DFT results

Ba5Sb2OSe [P4/mmm] was studied in r2SCAN+rVV10, where its calculated least direct gap equals 0.86 eV and its calculated band gap with spin-orbit coupling equals 0.68 eV. Within r²SCAN, LaNi3Cu9 [C2/m] is found to have a plasma frequency of 3.66 eV, a rms Fermi velocity of 3.78 ×10⁵ m/s, a resistivity times mean free path of 14.9 ×10⁻¹⁶ Ω m², a lowest plasma frequency of 3.55 eV, a highest plasma frequency of 3.84 eV and a resistivity times mean free path along best axis of 13.8 ×10⁻¹⁶ Ω m².